First-principles data

Al1 As1 C2 V4 in P-6m2
functional: r2SCAN
As 4s PDOS per atom integrated over occupied states: 1.6
occupied As 4s band center relative to the Fermi level: -12.26 eV
As 4p PDOS per atom integrated over occupied states: 3.6
occupied As 4p band center relative to the Fermi level: -4.64 eV

Ag2 Cl6 Pb1 in C2/c
functional: r²SCAN+rVV10
Ag 4d PDOS per atom integrated over occupied states: 9.5
occupied Ag 4d band center relative to the Fermi level: -3.60 eV
Pb 6s PDOS per atom integrated over occupied states: 2.0
occupied Pb 6s band center relative to the Fermi level: -6.57 eV
Pb 6p PDOS per atom integrated over occupied states: 1.2
Cl 3p PDOS per atom integrated over occupied states: 5.4

ScPdAuZn in F-43m
functional: r2SCAN
Sc 3d PDOS per atom integrated over occupied states: 1.9
occupied Sc 3d band center relative to the Fermi level: -2.72 eV
Pd 4d PDOS per atom integrated over occupied states: 9.4
occupied Pd 4d band center relative to the Fermi level: -3.20 eV
Au 5d PDOS per atom integrated over occupied states: 9.6
occupied Au 5d band center relative to the Fermi level: -5.29 eV

Ge2SiF8 in C2/m
functional: r²SCAN+rVV10
Ge 4s PDOS per atom integrated over occupied states: 1.8
DOS-weighted average of E − E_VBM over occupied Ge 4s states: -3.51 eV
Ge 4p PDOS per atom integrated over occupied states: 0.9
DOS-weighted average of E − E_VBM over occupied Ge 4p states: -3.72 eV
Si 3p PDOS per atom integrated over occupied states: 0.7
DOS-weighted average of E − E_VBM over occupied Si 3p states: -5.93 eV

La2Cu4AuGe3 in P-4m2
functional: r2SCAN
La 5d PDOS per atom integrated over occupied states: 2.2
occupied La 5d band center relative to the Fermi level: -2.67 eV
La 4f PDOS per atom integrated over occupied states: 0.2
occupied La 4f band center relative to the Fermi level: -1.95 eV
Cu 3d PDOS per atom integrated over occupied states: 9.7
occupied Cu 3d band center relative to the Fermi level: -3.26 eV

C9H13CuN4S4 in P-1
functional: r²SCAN+rVV10
Cu 3d PDOS per atom integrated over occupied states: 9.3
DOS-weighted average of E − E_VBM over occupied Cu 3d states: -3.56 eV
C 2p PDOS per atom integrated over occupied states: 2.7
DOS-weighted average of E − E_VBM over occupied C 2p states: -5.54 eV
N 2p PDOS per atom integrated over occupied states: 3.3
DOS-weighted average of E − E_VBM over occupied N 2p states: -5.22 eV

Ba1 F4 Li1 Rb1 in Cmcm
functional: r2SCAN
Rb 4p PDOS per atom integrated over occupied states: 6.0
DOS-weighted average of E − E_VBM over occupied Rb 4p states: -6.87 eV
Ba 5p PDOS per atom integrated over occupied states: 5.9
DOS-weighted average of E − E_VBM over occupied Ba 5p states: -8.74 eV
F 2p PDOS per atom integrated over occupied states: 5.8
DOS-weighted average of E − E_VBM over occupied F 2p states: -0.87 eV

Ni4PdIn in F-43m
functional: r2SCAN
In 5p PDOS per atom integrated over occupied states: 2.5
occupied In 5p band center relative to the Fermi level: -4.07 eV

C6H18HgMnN4Sb2Se5 in P-1
functional: r²SCAN+rVV10
N 2p PDOS per atom integrated over occupied states: 3.9
DOS-weighted average of E − E_VBM over occupied N 2p states: -6.35 eV
H 1s PDOS per atom integrated over occupied states: 0.6
DOS-weighted average of E − E_VBM over occupied H 1s states: -6.70 eV
Hg 5d PDOS per atom integrated over occupied states: 10
DOS-weighted average of E − E_VBM over occupied Hg 5d states: -6.58 eV

Ga2GeO4 in Ama2
functional: r2SCAN
Ge 4p PDOS per atom integrated over occupied states: 1.2
DOS-weighted average of E − E_VBM over occupied Ge 4p states: -2.75 eV
O 2p PDOS per atom integrated over occupied states: 4.9
DOS-weighted average of E − E_VBM over occupied O 2p states: -3.36 eV

Cd1 Ce1 Fr1 Te3 in Cmcm
functional: r²SCAN+rVV10
Ce 5d PDOS per atom integrated over occupied states: 1.8
Ce 4f PDOS per atom integrated over occupied states: 1.3
DOS-weighted average of E − E_VBM over occupied Ce 4f states: -0.16 eV
Cd 4d PDOS per atom integrated over occupied states: 10
DOS-weighted average of E − E_VBM over occupied Cd 4d states: -8.99 eV
Te 5s PDOS per atom integrated over occupied states: 1.8

C1 Cu1 Ir1 Y2 in P4/mmm
functional: r2SCAN
Y 4d PDOS per atom integrated over occupied states: 2.1
occupied Y 4d band center relative to the Fermi level: -2.56 eV
Ir 5d PDOS per atom integrated over occupied states: 7.5
occupied Ir 5d band center relative to the Fermi level: -3.40 eV
Cu 3d PDOS per atom integrated over occupied states: 9.8
occupied Cu 3d band center relative to the Fermi level: -2.72 eV